Calculated properties

| formula | space group | theory | cell volume per atom [Å^3/atom] |
|---|---|---|---|
| orthorhombic Zn2SbAs | P212121, no. 19 | r²SCAN+rVV10 | 21.6 |
| orthorhombic Sc2Ag3Ge3 | Amm2, no. 38 | r2SCAN | 20.3 |